First-principles data

1. cubic Zr3Cu2Zn (space group Fd-3m, cubic), geometry optimized at the r²SCAN level: LAK ballistic conductance per unit area across the (001) plane 0.411 ×10¹⁵ S/m², ballistic conductance per unit area across the (110) plane 0.408 ×10¹⁵ S/m², ballistic conductance per unit area across the (111) plane 0.413 ×10¹⁵ S/m²
2. orthorhombic CuS, r²SCAN geometry, a < b < c setting: DFT-PBEsol ballistic conductance per unit area across the (001) plane 0.140 ×10¹⁵ S/m², ballistic conductance per unit area across the (100) plane 0.427 ×10¹⁵ S/m², ballistic conductance per unit area across the (010) plane 0.419 ×10¹⁵ S/m², ballistic conductance per unit area across the (110) plane 0.420 ×10¹⁵ S/m², ballistic conductance per unit area across the (101) plane 0.417 ×10¹⁵ S/m², ballistic conductance per unit area across the (011) plane 0.392 ×10¹⁵ S/m²
3. hexagonal Zr5CuSn3 (space group P63/mcm, hexagonal), geometry optimized at the r²SCAN level: LAK ballistic conductance per unit area across the (0001) plane 0.530 ×10¹⁵ S/m², ballistic conductance per unit area across the (10-10) plane 0.252 ×10¹⁵ S/m², ballistic conductance per unit area across the (11-20) plane 0.251 ×10¹⁵ S/m², ballistic conductance per unit area across the (10-11) plane 0.455 ×10¹⁵ S/m²
4. orthorhombic Hf3P2 (space group Pnma, orthorhombic), r2SCAN-relaxed structure, b < c < a: DFT-PBEsol ballistic conductance per unit area across the (001) plane 0.289 ×10¹⁵ S/m², ballistic conductance per unit area across the (100) plane 0.263 ×10¹⁵ S/m², ballistic conductance per unit area across the (010) plane 0.254 ×10¹⁵ S/m², ballistic conductance per unit area across the (110) plane 0.256 ×10¹⁵ S/m², ballistic conductance per unit area across the (101) plane 0.282 ×10¹⁵ S/m², ballistic conductance per unit area across the (011) plane 0.262 ×10¹⁵ S/m²